formula; space group; system; theory; remark; isotropic ⁶¹Ni hyperfine coupling a [MHz]; axial ⁶¹Ni hyperfine coupling b (A∥ = a + 2b) [MHz]
rutile titanium(IV) oxide; P4₂/mnm, #136; Ti-site Ni, charge +1, spin 1/2, about C1 symmetry, nucleus: Ni with 6 O at 1.85 to 1.89 Å, part of the defect, 1.85 Å from the atom with the most spin; PBEsol on HSE06 geometries; "transition-metal guests' couplings missed their lab check; this charge is never the stable one; the ground state is unsure"; 11.8; -4.44